Calculated properties

r²SCAN+rVV10 gives Cl_ad on free-standing ML 2H-MoTe2 (remark: not checked against measurements) a binding energy of the free neutral atom to the sheet (positive if bound) of 1.40 eV.